hexagonal RuB (No. 187), dilute limit of Mo doping by r2SCAN meta-GGA -> enthalpy of solution of Mo 0.55 eV, solution enthalpy ΔH_sol of Mo at the solid solubility limit 1.24 eV, misfit volume of Mo 2.4 Å³